Calculated properties

Calculations on an In atom (neighbours O at 2.05, 2.12, 2.23 and 2.26 Å; nearest metal Ga at 3.11 Å; 2.0 Å from the defect) with the most spin in its sphere at an O vacancy with one H 3.9 Å away (charge 0; as H on metal; the missing O was bonded to 1 In, 2 Ga and 1 Zn; the metals nearest to the vacant site are In at 2.0 Å, Zn at 2.3 Å, Zn at 2.4 Å, In at 2.6 Å and Zn at 3.5 Å) in a-InGaZnO4 (low density, 5.24 g/cc) with r2SCAN meta-GGA (remark: a learned potential made the glass; it may ionize in a larger cell; this form is never the stable one in HSE06) yield an integrated s spin density within the atom's PAW sphere of 0.104 electrons, a p-electron spin moment of the atom within its PAW sphere of 0.059 electrons and an on-site d spin population (PAW sphere) of 0.001 electrons.